Calculated properties

According to r2SCAN meta-GGA, TiSrBaO$_{4}$(100) surface (space group I4mm) (slab thickness = 9.8 Å) (remark: doubtful: it includes the strain energy of another functional's geometry) has a surface energy of 1.1 J/m². According to GGA-PBE, RuW(11-20) surface (space group R-3m) (slab thickness = 4.1 Å) (remark: doubtful: it includes the strain energy of another functional's geometry) has a surface energy of 2.7 J/m². According to GGA-PBEsol, δ1-molybdenum mononitride(11-20) surface (slab thickness = 7.2 Å) (remark: doubtful: it includes the strain energy of another functional's geometry) has a surface energy of 2.3 J/m². According to GGA-PBEsol, RuFe(110) surface (space group P4/mmm) (slab thickness = 5.4 Å) (remark: doubtful) has a surface energy of 3.5 J/m². At the GGA-PBE level, the (110) face of Au (gold) (slab thickness = 7.2 Å) (remark: doubtful: it includes the strain energy of another functional's geometry) shows a surface energy of 0.9 J/m². In experiments on Au (fcc, Fm-3m), the mean surface energy is 1.4 J/m². According to GGA-PBE, InAuSeTe(11-20) surface (space group R3m) (slab thickness = 6.8 Å) has a surface energy of 0.2 J/m². According to PET-OMAD-S+D3(BJ) (machine-learned potential), the (11-20) surface of CdPbSeTe (space group P3m1) (4.6 Å film) has a surface energy of 0.3 J/m². At the PET-OMat-S (machine-learned potential) level, the (100) surface of GaAl2N2As (space group I-4m2) (10.1 Å film) shows a surface energy of 0.7 J/m². At the DFT-LDA level, NiTiSi$_{2}$(100) surface (space group Pmn2$_{1}$) (slab thickness = 7.6 Å) shows a surface energy of 1.8 J/m². At the DFT-LDA level, MoVLi$_{2}$O$_{4}$(010) surface (space group C2/m) (slab thickness = 5.5 Å) (remark: doubtful: it includes the strain energy of another functional's geometry) shows a surface energy of 1.8 J/m². At the r2SCAN+D3(BJ) level, the (110) face of Mg$_{2}$Si (magnesium silicide) (space group Fm-3m) (slab thickness = 9.0 Å) (remark: doubtful: it includes the strain energy of another functional's geometry) shows a surface energy of 1.0 J/m². According to revPBE, ordered Mg$_{0.5}$Zn$_{0.5}$O(11-20) surface (space group P3m1) (slab thickness = 4.9 Å) (remark: doubtful: it includes the strain energy of another functional's geometry) has a surface energy of 1.0 J/m².